Calculated properties

ZrSn2O6 (P-31m) | r2SCAN | ρ$_{calc}$: 6.41 g/cc | signed distance to the hull of all other phases (positive above): 99 meV atom⁻¹ | atomization energy per atom: 5.64 eV atom⁻¹